Formula & System & Functional & Remark & Result \\
\hline
SiO$_2$(101) (α-cristobalite, 4.9 single silanols/nm²) & reaction O-H* + SiMe3(NHSiMe3) → O-SiMe2(NHSiMe3)* + CH4 (first ligand exchange), periodic cell with a 1.63 nm² cross section & r2SCAN+rVV10 & - & calculated initial band gap E$_g$ of the thin slab with its surface states 6.71 eV; calculated E$_{LUMO}$ − E$_{HOMO}$ of the thin slab in the TS configuration (surface states counted) 5.52 eV; calculated post-reaction bandgap of the thin slab with surface states included and any volatile product desorbed 5.31 eV \\
Ga dangling bond (backed by three N) with added H near the interface of Al2O3 on Al0.25Ga0.75N(0001) & 0.8 Å inside Al$_{0.25}$Ga$_{0.75}$N from interface 1, Al$_2$O$_3$/Al$_{0.25}$Ga$_{0.75}$N on the (0001) Ga face & r²SCAN & one site in one model; a lower structure may be missing; not checked against measurements & reaction energy ΔE of passivation by atom exchange with H$_2$ molecules, for a Fermi level in the middle of the Al$_{0.25}$Ga$_{0.75}$N band gap (ΔE < 0 if exothermic) -0.07 eV \\
surface-bound SiI$_3$OCH$_3$ on silicon-terminated TaSi$_2$(10$\bar{1}$2) & - & rev-vdW-DF2 & - & minimum bond length from adsorbed-species iodine to surface tantalum 3.08 Å; C–H bond length in the adsorbate 1.10 Å; C–O bond length in the adsorbate 1.44 Å; O–Si bond length in the adsorbate 1.64 Å; longest Si-I bond length in the adsorbate 2.55 Å \\
Si$_3$Ge:As (P-4m2, [As] = 7.5×10²⁰ cm⁻³, 6.25% of Ge sites) & ordered alloy phase, periodic dopants in the neutral charge state, undoped r2SCAN lattice vectors, spin-orbit effects omitted & TASK on r2SCAN geometries & not checked against measurements & folding-corrected band slope dE/dk at the Fermi surface relative to the undoped band's 0.99; retained spectral weight (unfolded band, Fermi surface) 93 %; As character of the band at the Fermi surface 4.5 %; replaced-atom character of the undoped band at the Fermi surface 1.6 % \\
β-Si$_3$N$_4$(0001) termination carrying 6.0 NH$_2$ + 6.0 NH per nm² & Hf atom (in ClH4HfN2; bonded to 2 N and Cl, and to 4 N of the surface) of the adsorbed product of the step N-HfCl2(NH2)* + NH3 → N-HfCl(NH2)2* + HCl (earlier: HfCl4 binds at N-H and loses Cl as HCl, then NH3 replaces the grafted group's Cl with NH2, releasing HCl), coverage = 0.67/nm2 & r2SCAN on r2SCAN+rVV10 geometries & the product may have lower forms & ground-state Bader charge of Hf 2.48 e; Bader charge of Hf with the core hole (hole charge included) 2.50 e; ΔN$_{Bader}$ of the adsorbate (core-hole state minus ground state, overestimates charge transfer) 0.51 \\
the aqueous cleavage of the Si-N bond of Si(OH)3-NHSiH3 (a cluster model of silicon nitride) by H3PO4 & 3 further explicit waters, etchant at 1 mol/L, associative path & r2SCAN-D4/SMD//B3LYP-D4 & this method missed its lab check; the change with temperature is unreliable; ωB97M-V's Si-N barriers are far below those from measured etch rates & log10 of the Eyring rate constant per bond (s⁻¹) at 80 °C and 1 M etchant 6.0; log10 of the Eyring rate constant per bond (s⁻¹) at 160 °C and 1 M etchant 5.1 \\
wurtzite Al$_{0.75}$Sc$_{0.25}$N with 2.08% Y on the cation sublattice & stress-free, one Al$_{35}$Sc$_{12}$YN$_{48}$ SQS, homogeneous ferroelectric reversal along the path through the layered-hexagonal nonpolar reference & DFT-LDA & - & switched charge density along c divided by two (P$_s$) 115.6 μC/cm2 \\
the gas-phase reaction MoOCl4 + H2 → Mo(O)HCl3 + HCl & - & transition-state theory on CCSD(T)//PBE0-D3(BJ) & not checked against measurements & base-10 logarithm of the per-molecule reaction rate in s⁻¹ at 200 °C and p(co-reactant) = 100 Pa -10.5; base-10 logarithm of the per-molecule reaction rate in s⁻¹ at 300 °C and p(co-reactant) = 100 Pa -7.9; base-10 logarithm of the per-molecule reaction rate in s⁻¹ at 400 °C and p(co-reactant) = 100 Pa -6.1 \\
aqueous conversion of [Ta(O2)(OH)4(H2O)]⁻ (distorted pentagonal bipyramidal, singlet, ligand bound by 2 O) to [Ta(O2)(OH)4]⁻ (trigonal prismatic, singlet, ligand bound by 2 O) & balanced by liquid water; ligand, in any protonation state: peroxide & ωB97M-V/SMD//B3LYP-D4 with no outer waters & not checked against measurements & standard Gibbs energy change at 25 °C -2.6 kJ mol⁻¹ \\
isolated neutral Mn–Ir atom pair & lowest electronic state found, head-on collision, vs. center-of-mass energy & scalar-relativistic PBE0 & not checked against measurements & distance of closest approach at 300 eV 0.852 Å; distance of closest approach at 1000 eV 0.643 Å; distance of closest approach at 3000 eV 0.465 Å \\
rutile titania & As-for-Ti substitution, using elemental reference phases for the atomic chemical potentials & HSE & a hybrid suits this metal reservoir poorly; not checked against measurements & defect formation enthalpy with the Fermi energy at midgap 5.67 eV; equilibrium charge state for a mid-gap Fermi level 1 e; charge-state +1 formation energy (E$_F$ at the VB maximum) 3.97 eV; charge-state -1 formation energy (E$_F$ at the VB maximum) 9.71 eV \\
low-density amorphous structure of InGaZnO$_4$ at 4.75 grams per cubic centimetre & O atom (bonded to 2 Ga and 1 Zn at 1.81 to 1.97 Å), non-defective cell, melt-quench realization 7 & r²SCAN & such values missed their lab check; a learned potential made the glass & ¹⁷O NMR quadrupolar coupling parameter C_Q 4.70 MHz; EFG asymmetry parameter η 0.55 \\
polar Pca2₁ phase of ZrO$_2$ with 3.12 cat.% Ba and compensating vacancies on 1.56% of O sites & (111)-oriented film at +1% epitaxial strain, biaxial, one Zr$_{31}$BaO$_{63}$ special quasirandom structure, uniform switching through the Pbcm phase, oxygen ions passing through the cation planes & r²SCAN & not checked against measurements & energy barrier for polarization reversal 142.9 meV per formula unit; ΔE(reversed − initial), same dopant site occupancy 1.2 meV per formula unit; switched charge density along c divided by two (P$_s$) 66.8 μC/cm2 \\
a-Al$_2$O$_3$ slab with 7.2 surface OH per nm² & reaction [C6H13S]* + MoO2Cl2 → Cl* + [C6H13S]MoO2Cl at a full inhibitor layer of hexanethiol (bound by HexSH + OH* → C6H13S* + H2O; 4.5 per nm²), lateral cell area: 1.11 nm² & ωB97M-V//r2SCAN+rVV10 & not checked against measurements; one patch of a glass that a learned potential made; the separated products may be too high; the slab has a lower form & net reaction energy with reactants and products at infinite separation 0.38 eV \\
(110)-oriented germanium with hydrogen surface termination outside the reaction site & band of the Ge-H stretch of GeH bonded to three Ge (3 modes per cell) at the reacting site after the step Si2H6(g) → Si2H5* + H* (at two bonded surface atoms (bare Ge and bare Ge)), lateral cell size 1.4 nm² & GGA-PBEsol & the product may have lower forms & intensity-weighted band center in the harmonic approximation 1980 cm⁻¹ \\
interstitial H in the Si$_4$O$_5$N$_2$/Si(001) interface region & 1.3 Å on the Si side of interface 1, coordinated by 1 Si at charge +1 and by 1 Si at charge -1 & TASK & one site in one model; includes a wider rearrangement of the stack; a lower state of another sort isn't counted; not converged with the cell's size; its depth differs with its charge; the same calculation in HSE06 missed its lab check & effective U for charge state 0 -0.97 eV \\